DFT results

a-HfO2 slab with 6.7 surface OH per nm², reaction O-[C3H9Si]* + LaCp3 → O-La(C5H5)2* + [C3H9Si]C5H5 (LaCp3 = tris(cyclopentadienyl)lanthanum) at a full inhibitor layer of (dimethylamino)trimethylsilane (bound by SiMe3(NMe2) + H* → SiC3H9* + C2H7N; 2.5 per nm²), 1.19 nm² slab cell, gas phase at 10 Pa; transition-state theory on r2SCAN+rVV10 (remark: not checked against measurements; one patch of a glass that a learned potential made; with estimated vibrations); log10 of the prefactor of the reaction from the adsorbed state in s⁻¹ (250 °C) 11.5; log10 of the rate constant of the reaction from the adsorbed state in s⁻¹ (250 °C) -18.9